Calculated properties

PET-OMAD-S (machine-learned potential) gives NaLiSiH$_6$ (F$\bar{4}$3m) (+0.5% axial strain in the [111] direction) a volume of 9.6 Å^3/atom.
MACE-MPA-0 (machine-learned potential) gives Ru$_5$Rh (Pmm2) a volume of 13.9 Å^3/atom.
r2SCAN meta-GGA predicts that LiBiV$_4$O$_{12}$ (P$\bar{1}$) has a volume of 11.9 Å^3/atom.
CHGNet 0.3.0 (machine-learned potential) predicts that ZrSi$_4$C$_3$Ge$_2$ (R3m) (external pressure of 3 GPa) (remark: doubtful: it relaxed to a cell whose proportions differ from the given one's by over 8%) has a volume of 13.9 Å^3/atom.
GGA-PBE predicts that InGaAl2P4 (P-4m2) has a volume of 22.1 Å^3/atom.
SevenNet-0 (machine-learned potential) predicts that BaSrTi$_2$O$_6$ (I4mm) (remark: doubtful: the cell's symmetry or starting geometry may have kept it from a lower structure) has a volume of 13.0 Å^3/atom.
GGA-PBE predicts that HfWV2O8 (Cmmm) (spins alternating (010) planes) has a volume of 11.3 Å^3/atom.
MACE-MPA-0 (machine-learned potential) predicts that Mg$_2$Cd$_6$S$_3$Se$_5$ (Cm) (-2% (001) biaxial strain) has a volume of 27.5 Å^3/atom.